DFT-r2SCAN gives the (001) facet of HgGa2O4 [Pnma] a specific surface energy of 0.91 J m-2.